First-principles data

When Pb at the Zn position in zinc blende ZnSe is calculated with DD-RSH-CAM, the zero phonon line (electron capture at charge +1) is 1.74 eV, the relaxation energy (electron capture at charge +1) is 0.36 eV, the mean phonon energy (electron capture at charge +1) is 23 meV, the lower bound on the Huang Rhys factor (electron capture at charge +1) is 15.8, the classical barrier to nonradiative capture (electron capture at charge +1) is 1.36 eV and the emission peak if radiative (electron capture at charge +1) is 1.39 eV.

When Re at the Al position in Al₂SbAs in P4̄m2, No. 115 (an ordered alloy) is calculated with r²SCAN+rVV10 with HSE06 band edges, the zero phonon line (electron capture at charge +1) is 0.79 eV, the relaxation energy (electron capture at charge +1) is 0.10 eV and the emission width at 300 K (electron capture at charge +1) is 0.17 eV.

When Cr at the Ga position in Ga₃AlP₄ in P4̄3m, No. 215 (an ordered alloy) is calculated with HSE06 (remark: this method missed its lab check on levels), the zero phonon line (electron capture at charge 0) is 1.32 eV, the relaxation energy (electron capture at charge 0) is 0.20 eV, the mean phonon energy (electron capture at charge 0) is 36 meV, the lower bound on the Huang Rhys factor (electron capture at charge 0) is 5.5, the classical barrier to nonradiative capture (electron capture at charge 0) is 1.56 eV and the emission peak if radiative (electron capture at charge 0) is 1.12 eV.

We ran DD-RSH-CAM on Cd at the Al position in ScAl₇N₈ in Cm, No. 8 (an ordered alloy, on the 2a site with 4 N neighbours at a mean 1.91 Å) (remark: this method missed its lab check on levels) and found that its zero phonon line (electron capture at charge 0) is 4.59 eV, its relaxation energy (electron capture at charge 0) is 0.57 eV, its mean phonon energy (electron capture at charge 0) is 75 meV, its lower bound on the Huang Rhys factor (electron capture at charge 0) is 7.7, its classical barrier to nonradiative capture (electron capture at charge 0) is 7.01 eV and its emission peak if radiative (electron capture at charge 0) is 4.02 eV.